| Crystal | Case | Theory | Remark | Result |
|---|---|---|---|---|
| amorphous Si3N4 film surface with NH2 and NH site densities of 4.3 and 4.3 nm⁻², respectively | reaction NH2* + OctSH → C8H17S* + NH3 (OctSH = 1-octanethiol), in-plane cell area 2.33 nm², pressure of the gas 10 Pa | transition-state theory on r2SCAN+rVV10 | this method missed its lab check on sticking probabilities; its edge-sharing tetrahedra may be unusually reactive; one patch of a glass that a learned potential made; the slab has a lower form | log10 of the site-normalized net reaction rate in s⁻¹ at 150 °C, with competing channels neglected -5.8; log10 of the site-normalized net reaction rate in s⁻¹ at 250 °C, with competing channels neglected -5.3; log10 of the site-normalized net reaction rate in s⁻¹ at 350 °C, with competing channels neglected -5.0; log10 of the site-normalized net reaction rate in s⁻¹ at 450 °C, with competing channels neglected -4.8 |
| amorphous HfO2 with 6.7 OH per nm² | reaction O-H* + MoO2Cl2 → O-MoO2Cl* + HCl at a full inhibitor layer of butylphosphonic acid (bound by BuPO3H2 + OH* → PC4H10O3* + H2O; 3.3 per nm²), less one molecule per cell,, 1.19 nm² cell, gas at 10 Pa | transition-state theory on rev-vdW-DF2//r2SCAN+rVV10 | not checked against measurements; one patch of a glass that a learned potential made; with estimated vibrations | log10 of the site-normalized net reaction rate in s⁻¹ at 250 °C, with competing channels neglected -0.8; log10 of the site-normalized net reaction rate in s⁻¹ at 400 °C, with competing channels neglected -0.8; log10 of the site-normalized net reaction rate in s⁻¹ at 550 °C, with competing channels neglected -0.8 |
| bare TiN(100) | reaction Ru(EtCp)2 → C14H17Ru* + H* (by C-H scission, on the surface's metal atoms; Ru(EtCp)2 = bis(ethylcyclopentadienyl)ruthenium) at a full inhibitor layer of hexamethyldisilazane (bound by SiMe3(NHSiMe3) → Si2C6H18N* + ½ H2; 1.7 per nm²), 1.78 nm² cell, gas at 10 Pa | transition-state theory on rev-vdW-DF2//r2SCAN+rVV10 | not checked against measurements; assumes that the H is carried off; its electronic state is in doubt; with estimated vibrations | log10 of the site-normalized net reaction rate in s⁻¹ at 150 °C, with competing channels neglected -18.9; log10 of the site-normalized net reaction rate in s⁻¹ at 250 °C, with competing channels neglected -15.4; log10 of the site-normalized net reaction rate in s⁻¹ at 350 °C, with competing channels neglected -13.1 |
| a-Al2O3 slab with 7.2 surface OH per nm² | reaction Mo(CO)6 → Mo(CO)5* + CO at a full inhibitor layer of trichloro(propyl)silane (bound by Si(nPr)Cl3 + H* → SiC3H7Cl2* + HCl; 2.7 per nm²), less one molecule per cell,, in-plane cell area 1.11 nm², pressure of the gas 10 Pa | transition-state theory on HSE06-D3(BJ)//r2SCAN+rVV10 | not checked against measurements; an unconfirmed saddle; one patch of a glass that a learned potential made; the separated products may be too high; the slab has a lower form; with estimated vibrations | log10 of the site-normalized net reaction rate in s⁻¹ at 150 °C, with competing channels neglected -9.1; log10 of the site-normalized net reaction rate in s⁻¹ at 250 °C, with competing channels neglected -7.5; log10 of the site-normalized net reaction rate in s⁻¹ at 350 °C, with competing channels neglected -6.4 |